First-principles data

[rSCAN] (001)-oriented AlP surface (P4₂/mnm), 3.9 Å thin film: CBM depth below vacuum = 3.58 eV
[N12-SX] Ga2Te5 (I4/m), (101) surface, 10.3 Å film: CBM depth below vacuum = 3.88 eV
[hybrid DFT (HSE06)] (001)-oriented SnGe surface (P2₁), H-terminated 15.1 Å slab: CBM depth below vacuum = 4.10 eV
[DFT (r2SCAN)] MgAg2GeSe4 (I-4), (100) surface, 14.8 Å film: CBM depth below vacuum = 5.01 eV